{"compound": "GaPdCaSr", "space_group": "Amm2", "method": "PBEsol", "resistivity ρ at 300 K [μΩ·cm]": 24.5}
{"compound": "RuPtW", "space_group": "P4/nmm", "method": "PBEsol", "remark": "doubtful", "resistivity ρ at 300 K [μΩ·cm]": 11.6}
{"compound": "NbTi3Hf2N6", "space_group": "P-6m2", "method": "PBEsol", "resistivity ρ at 300 K [μΩ·cm]": 38.1}
{"compound": "Nb2MoIr", "space_group": "Fm-3m", "method": "r²SCAN", "resistivity ρ at 300 K [μΩ·cm]": 56.4}